DFT results

Compound & Symmetry & Method & Result \\
\hline
tungsten iron germanide WFe14Ge & Cmmm & r2SCAN & nearest-neighbour Fe–Fe distance 2.45 Å; nearest-neighbour bond length d(Fe–Ge) 2.50 Å; nearest-neighbour bond length d(W–Fe) 2.50 Å \\
SrZnC & C2/m & r2SCAN & real part of the dielectric constant at a wavelength of 633 nm -4.1; optical dielectric constant (imaginary part, 633 nm) 5.6 \\